Computed values

At the LAK on r2SCAN geometries level, an O atom (bonded to 3 In and 1 Zn; to 1 In, 1 Ga and 1 Zn without the defect; 3.36 Å from the defect) at interstitial H (charge -1; as a hydroxyl; nearest metals Ga at 2.4 Å, Zn at 2.6 Å, Ga at 2.6 Å, Ga at 2.6 Å and In at 2.9 Å) in a-In–Ga–Zn–O with cation ratio In:Ga:Zn = 2:1:1 (remark: such values missed their lab check; a learned potential made the glass; the structure isn't a minimum in HSE06; metals trap two of the electrons, and in HSE06 such forms are almost never as stable as charge +1; includes a lasting rearrangement of the glass) shows a ¹⁷O quadrupolar coupling constant C_Q of -0.95 MHz.
At the LAK on r2SCAN geometries level, an O atom (of a hydroxyl; neighbours In at 2.27 Å (which has 6 O), In at 2.31 Å (5 O), In at 2.41 Å (5 O); H at 0.979 Å; 0.98 Å from the defect) at interstitial H (charge -1; as a hydroxyl; nearest metals In at 2.6 Å, In at 2.7 Å, In at 2.7 Å, Zn at 2.9 Å and Zn at 3.1 Å) in indium zinc oxide (amorphous, 1 In per 1 Zn) (remark: such values missed their lab check; a learned potential made the glass; metals trap two of the electrons, and in HSE06 such forms are almost never as stable as charge +1; includes a lasting rearrangement of the glass) shows a ¹⁷O quadrupolar coupling constant C_Q of -5.79 MHz and a quadrupolar asymmetry of 0.43.